ZnAl2S4 (Fd-3m) | HSE06 | calculated direct gap E_g^dir: 3.46 eV
Cs1 Sb1 Zn1 (I4/mmm) | the Bethe-Salpeter equation (on r²SCAN's bands) | BSE-calculated electron–hole binding energy of the lowest-lying spin-singlet exciton: 0.785 eV | energy of the first non-dark singlet exciton relative to the lowest singlet: 785 meV | exciton singlet–triplet splitting: 58.3 meV
Pt1 Rh2 (Immm) | r²SCAN | formation enthalpy: -0.02 eV/atom
H4 N4 Re1 V1 (Pmma) | r²SCAN+rVV10 | magnetization M: 0.00 μ_B/atom
K1 Li1 Sn2 Te3 (P6_3mc) | the Wannier-Mott model (on r²SCAN's masses and permittivity) (remark: by the Wannier-Mott model) | calculated excitonic binding energy entering the optical bandgap: 0.04 eV
CuMg9O10 (C2/m) | r²SCAN+U | maximum local magnetic moment: 0.72 μ_B | saturation magnetisation μ_0M_s: 0.00 T | FM stabilisation energy against the most favourable competing order: -1 meV per magnetic atom
Be1 O3 Zn2 (Cmc2_1), (110) facet | r²SCAN | specific surface energy: 1.26 J/m^2
V2ReTc (Fm-3m) | r²SCAN | V/N: 13.7 Å3/atom
Hg2CdSe2S (Cmc21) | r²SCAN+rVV10 | V/N: 27.6 Å3/atom
Ge1 Lu3 S2 (C2/c), (10-1) facet | r²SCAN | work function: 3.17 eV
Al1 Bi1 Na1 Sb3 (Pnma), temperature: 600, bands: hse06, carriers: electrons, doping: 19 | AMSET without the carriers' screening of phonons (r²SCAN's bands fitted to HSE06's, with spin-orbit coupling) | μ_n at 600 K from AMSET: 68 cm²/Vs | AMSET-calculated n-type mobility at 600 K along the axis with the second-highest mobility: 87 cm²/Vs | relative contribution of polar optical phonons to electron scattering in the pure crystal at 600 K: 84 % | 1/τ_POP (electrons, pure crystal, 600 K): 52.6 per ps | μ_e (n = 10¹⁹ cm⁻³, 600 K, AMSET): 59 cm²/Vs | AMSET n-type conductivity at 600 K for n = 10¹⁹ cm⁻³: 107 S/cm
LiTe2 (I4/mmm) | vdW-DF3-opt2 | magnetization M: 0.00 μ_B/atom
Ga12 Mg1 O19 (R-3), temperature: 300, mass of: Mg, mass: 58.7 | Boltzmann equation in r²SCAN, with Mg's mass set to 58.7 | coherence fraction κ_C/(κ_P + κ_C) at 300 K from r2SCAN BTE calculations with one element's mass modified: 9.12 % | four-phonon contribution to the total scattering rate of heat-carrying phonons at 300 K with one element's mass modified (BTE, r2SCAN): 14.1 % | mean free path Λ_50 at which the normalized cumulative κ_lat reaches 0.5 (r²SCAN BTE, one element's mass modified, T = 300 K): 79.8 nm | κ_ph,a (300 K, r2SCAN BTE, modified mass for one atomic species): 7.15 W/mK | κ_l,b (300 K, BTE, r2SCAN, mass substitution on one element): 7.15 W/mK | c-axis lattice thermal conductivity at 300 K from the Boltzmann transport equation in r2SCAN with the atomic mass of one element altered: 7.80 W/mK
Al3 Hf5 N1 (P6_3/mcm), (20-21) facet | r²SCAN | specific surface energy: 2.17 J/m^2
Co1 K1 Mn2 O6 (P-31m) | r²SCAN+U | formation enthalpy: -1.81 eV/atom
Bi2 Ga4 O9 (Pbam) | r²SCAN | formation enthalpy: -1.84 eV/atom
Al1 Cl3 (I4_132) | r²SCAN | shear modulus of elasticity: 10 GPa | modulus of elasticity in tension: 25 GPa
S1 Se1 W1 (P31m) | r²SCAN | electronic dielectric constant: 13.87
Al1 Cu2 Yb1 (P6_3/mmc) | r²SCAN | crystal density: 7.66 g cm⁻³ | energy relative to the most stable decomposition products: 23 meV/atom | cohesive energy E_c: 3.68 eV/atom | DOS at the Fermi level: 0.79 per eV per atom
CaTa2O6 (Pnma) | r²SCAN | shear modulus of elasticity: 85 GPa | modulus of elasticity in tension: 213 GPa
Ca1 Mg1 Mn2 O4 (Pmn2_1) | r²SCAN | maximum local magnetic moment: 3.89 μ_B | saturation magnetisation μ_0M_s: 0.00 T | FM stabilisation energy against the most favourable competing order: -117 meV per magnetic atom
F3 Pb1 Tl1 (R3m), (11-20) facet | r²SCAN+rVV10 | specific surface energy: 0.23 J/m^2
Hf2Ti3GeO12 (P-1), temperature: 300 | Boltzmann equation in the hybrid HSE06 | average lattice thermal conductivity at 300 K from the Boltzmann transport equation (HSE06): 2.78 W/mK | smallest principal value of the HSE06 BTE lattice thermal conductivity tensor at 300 K: 2.28 W/mK | lattice thermal conductivity anisotropy ratio κ_max/κ_min at 300 K (BTE, HSE06): 1.58 | average phonon linewidth-to-frequency ratio at 300 K from the Boltzmann transport equation with HSE06: 2.50 % | off-diagonal fraction κ_OD/κ_L at 300 K from phonon Boltzmann transport at the HSE06 level: 28.00 %
Cd1 S1 Se1 Zn1 (R3m) | perturbation theory (r²SCAN) | ε_∞ used in AMSET: 6.1